Within r2SCAN meta-GGA, the (210) face of lead hafnium oxide (Pb2HfO6) (Pbcn) is found to have a surface energy of 1.22 J/m².
Within r2SCAN meta-GGA, a neutral N vacancy in rock-salt CrN (Fm-3m) (N-rich) is found to have a formation energy of 2.20 eV.
RbHfAsS (R3m) was studied in r2SCAN meta-GGA, where its bulk modulus equals 52 GPa.
The (10-12) face of lanthanum copper antimonide (LaCuSb) (P63/mmc) was studied in r2SCAN meta-GGA, where its surface energy equals 0.96 J/m².
Within DFT (PBEsol), titanium tungsten carbide (Ti3WC4) (P63/mmc) is found to have a volume of 9.9 Å³ per atom.
Within r2SCAN+rVV10, calcium titanium oxide (Ca2TiO4) (I4/mmm) is found to have a formation energy of -3.40 eV per atom.
KGaSiTe4 (P4/nbm) was studied in r2SCAN+rVV10, where its magnetic moment equals 0.00 μB per atom.
The (10-10) face of calcium lead oxide (Ca3PbO) (P63/mmc) was studied in r2SCAN meta-GGA, where its surface energy equals 0.93 J/m².
Within HSE06 hybrid DFT, Li5InAs2Te (I-4m2) is found to have a theoretical least direct gap of 1.64 eV and a theoretical band gap with spin-orbit coupling of 1.50 eV.
Ge31TcTe8Se24 (R3m) was studied in r2SCAN+rVV10, where its formation energy equals -0.11 eV per atom.
platinum titanium sulfide (PtTiS4) (P-3m1) was studied in r2SCAN+rVV10, where its magnetic moment equals 0.00 μB per atom.
potassium arsenide (K5As4) (P21/c) was studied in DFT (PBEsol), where its mean surface energy of the equilibrium shape equals 0.17 J/m², its share of the equilibrium shape on its main form of face equals 25 %, its flatness of the equilibrium shape equals 1.26, its elongation of the equilibrium shape equals 1.31, its sphericity of the equilibrium shape equals 0.90 and its formation energy of a 5 nm particle equals -0.297 eV per atom.
Hg3Ga2Sn6I14Br2Cl8 (P-1) was studied in HSE06+D3, where its magnetic moment equals 0.00 μB per atom.
Within r2SCAN meta-GGA, bismuth hafnium tin oxide (Bi2Hf35Sn11O96) (P2) is found to have a magnetic moment of 0.00 μB per atom.
YbRh2Ge2 (P4/nmm) was studied in DFT (PBEsol), where its bulk modulus equals 141 GPa.
CsTa14Si14N35 (P-6) was studied in r2SCAN meta-GGA, where its mean surface energy of the equilibrium shape equals 0.33 J/m², its share of the equilibrium shape on its main form of face equals 90 %, its flatness of the equilibrium shape equals 16.71, its elongation of the equilibrium shape equals 1 and its sphericity of the equilibrium shape equals 0.33.
sodium lithium beryllium oxide (NaLiBe3O4) (P-1) was studied in HSE06 hybrid DFT, where its theoretical band gap equals 7.63 eV.
Zr2RuSb2 (F-43m) was studied in r2SCAN, with faces that a learned potential relaxed and DFT didn't, where its formation energy of a 5 nm particle, from slabs that a learned potential relaxed and DFT didn't equals -0.420 eV per atom.
the Fe-Co-Al compound FeCo3Al2 (P-3m1) was studied in r2SCAN meta-GGA, where its largest atomic moment equals 2.90 μB, its magnetisation equals 0.88 T, its size of the spin polarisation at Fermi level equals 28 % and its lead of parallel spins over the best other order equals 59 meV per magnetic atom.
Within HSE06 hybrid DFT, Y11W12SbO48 (Cm) is found to have a density of 7.23 g/cm³ and an energy above competing phases of 179 meV/atom.
Th2Ir2In (Cmmm) was studied in r2SCAN meta-GGA, where its shear modulus equals 39 GPa and its Young's modulus equals 106 GPa.
Within r2SCAN meta-GGA, copper magnesium scandium sulfide (CuMgScS3) (R3m) is found to have a shear modulus of 37 GPa and a Young's modulus of 95 GPa.
Within r2SCAN meta-GGA, the Ir-Be-Ga-Al compound Ir6BeGa4Al (P21) is found to have a shear modulus of 92 GPa and a Young's modulus of 242 GPa.
Within r2SCAN meta-GGA, scandium niobium carbide (Sc4NbC4) (C2/m) (remark: the magnetic order is undecided) is found to have a magnetic moment of 0.11 μB per atom.
Within r2SCAN+U, NiHf(BO3)2 (R-3) is found to have a density of 6.09 g/cm³ and an energy above competing phases of 0 meV/atom.
Interstitial H in ScTiC2 (I41/amd) was studied in r2SCAN meta-GGA (remark: in a cell of 16 atoms), where its binding energy of one added H atom equals 0.20 eV and its volume that one added H atom takes up equals 2.5 Å³.
Scandium dissolved at low concentration in W-Mo compound WMo (Cmmm) was studied in r2SCAN meta-GGA, where its heat of solution of Sc equals 0.14 eV, its heat of solution of Sc at saturation equals 0.14 eV, its change of volume by one atom of Sc equals 2.7 Å³ and its binding energy of Sc with a vacancy equals 0.18 eV.
lithium tantalum oxide (LiTaO2) (P63/mmc) was studied in HSE06 hybrid DFT, where its theoretical band gap equals 2.68 eV.
AgTi6V3NS17 (Cm) was studied in r2SCAN meta-GGA (remark: the magnetic order is undecided), where its largest atomic moment equals 1.22 μB, its magnetisation equals 0.06 T, its size of the spin polarisation at Fermi level equals 94 % and its lead of parallel spins over the best other order equals 1 meV per magnetic atom.
A H_i center in DyZnAsO (P63mc) was studied in a hydrogen-like model (on r2SCAN's band mass) (remark: a hydrogen-like estimate; 4f levels left out), where its defect's deepest level, from the nearer band edge equals 0.03 eV and its defect's acceptor level, above the valence-band top equals 0.03 eV.
Within HSE06 hybrid DFT, Cs2LiMgAsTe (P21/m) is found to have a theoretical band gap of 2.16 eV.
Cu2SnSeS2 (Cmc21) was studied in r2SCAN meta-GGA, where its formation energy equals -0.39 eV per atom.